Calculated properties

Within r²SCAN on HSE06 geometries, a pair made of a Si dopant on a Hf site and a Si dopant on a Hf site in monoclinic hafnium oxide (charge +1, spin 1/2, about C1 symmetry, nucleus: O with 3 Hf at 2.02 to 2.17 Å, 4.8 Å from the atom with the most spin) (remark: in a test radical the isotropic part was over 25% off the all-electron value) is found to have an isotropic hyperfine parameter a for ¹⁷O of -5.69 MHz and a ¹⁷O dipolar hyperfine coupling T (A∥ = a_iso + 2T) of -4.48 MHz.